Computed values

Crystal, Symmetry, System, Method, Remark, Substitution energy [eV]
Rh5Sb4Sr2, No. 69, "Bi-on-Sb substitution, sublattice concentration 1/12", SCAN+rVV10, doubtful: it includes the strain energy of another functional's geometry, 0.96
AsBrHg3S4, No. 186, "In-on-Hg substitution, sublattice concentration 1/12", r²SCAN+D4, doubtful, -0.14
Ir2Pt, Cmcm, "Co substituting for Pt, 1 in 12", HSE, -, -0.95
AuGa2MnRh4, No. 123, "Hg-on-Ga substitution (next to 4 Au and 8 Rh), sublattice concentration 1/8", GGA-PBEsol, -, 1.37
Cu2HgS3SeSn, No. 8, "Cl-on-Se substitution, sublattice concentration 1/4", HSE, -, 0.55
fergusonite LaNbO4, -, "As-on-Nb substitution, sublattice concentration 1/4", r²SCAN, doubtful: two programs disagree under PBEsol, 5.02
Ge2MgO6Sn, No. 146, "Ga-on-Ge substitution (site 2 of 2), sublattice concentration 1/8", LDA, doubtful: it includes the strain energy of another functional's geometry, -0.27
La2Ga2Sn, P4/mbm, "Cd substituting for Sn, 1 in 6", HSE, -, 0.61
Ge4Ni4Pd3, No. 44, "Si-on-Ge substitution (9-fold site), sublattice concentration 1/12", GGA-PBEsol, -, -0.63
Ra2TeF2, I4/mmm, "Sb substituting for Te, 1 in 5", BEEF-vdW, doubtful: the cell's symmetry or starting geometry may have kept it from a lower structure, 2.40
NiCo2Ge2, Pmma, "As substituting for Ge (9-fold site), 1 in 12", r²SCAN, -, 0.12
AsBiZr2, No. 194, "Cd-on-Bi substitution, sublattice concentration 1/8", BEEF-vdW, doubtful: it includes the strain energy of another functional's geometry, 1.46
MnIr3Al2, P-3m1, "Hg substituting for Al, 1 in 12", HSE, doubtful: it includes the strain energy of another functional's geometry, 4.08
Hf5Si3, No. 193, "Fe-on-Si substitution, sublattice concentration 1/12", MACE-MPA-0 (machine-learned potential), -, 2.00
Mg2GaSbN4, Pmn21, "Hg substituting for Ga, 1 in 4", HSE, doubtful: it includes the strain energy of another functional's geometry, 5.25
C5Ta2WZr2, No. 8, "Ti-on-Zr substitution (site 2 of 2), sublattice concentration 1/6", HSE, -, 0.20
In3Te4, No. 166, "Zn-on-In substitution (site 1 of 2), sublattice concentration 1/12", optB88-vdW, doubtful: it includes the strain energy of another functional's geometry, 0.35
OZr2, No. 164, "N-on-O substitution, sublattice concentration 1/9", rMS-RPBEl, doubtful: it includes the strain energy of another functional's geometry, 1.42
PtSc6Sn2, No. 157, "Ga-on-Sn substitution, sublattice concentration 1/12", r²SCAN, -, 0.42
thortveitite-type Ge2O7Sc2, -, "Sn-on-Ge substitution, sublattice concentration 1/6", WC, doubtful: it includes the strain energy of another functional's geometry, 0.98
Cu2HgSiS3Te, Cm, "Ge substituting for Si, 1 in 4", r²SCAN, -, 0.70
SrGa2Te4, Cccm, "Ag substituting for Sr, 1 in 4", SG4, doubtful: it includes the strain energy of another functional's geometry, 4.35
S2Se2SnTa, No. 164, "Br-on-S substitution, sublattice concentration 1/8", PET-OMat-S (machine-learned potential), doubtful: it includes the strain energy of another functional's geometry, 0.17
Sc3Te4, No. 65, "Br-on-Te substitution (5-fold site), sublattice concentration 1/16", GGA-PBEsol, -, -0.04
ordered Mg0.5Hg0.5O, No. 166, "In-on-Mg substitution, sublattice concentration 1/13", optPBE-vdW, doubtful: it includes the strain energy of another functional's geometry, 2.97
MgSiO3 post-perovskite, Cmcm, "Br substituting for O (site 2 of 2), 1 in 36", MACE-MPA-0+D3(BJ) (machine-learned potential), -, 7.13
Au3Cu, No. 221, "Sb-on-Au substitution, sublattice concentration 1/24", r²SCAN+D3(BJ)-ATM, -, 0.65
Al4O7Sr, No. 15, "Te-on-Al substitution (site 1 of 2), sublattice concentration 1/8", r²SCAN+D3(BJ)-ATM, -, 8.72
I2Zr, -, "Br-on-I substitution (site 1 of 2) in a sheet, sublattice concentration 1/24", r²SCAN+D3(BJ)-ATM, -, -0.54
BMo, No. 15, "Zr-on-Mo substitution, sublattice concentration 1/14", GGA-PBEsol, -, -0.53
orthorhombic CuGeO3, -, "Co-on-Cu substitution, sublattice concentration 1/6", HSE, not the ground state; doubtful: it includes the strain energy of another functional's geometry, -1.38
SrIrGe2, C2/c, "Na substituting for Sr, 1 in 8", r²SCAN, -, 1.83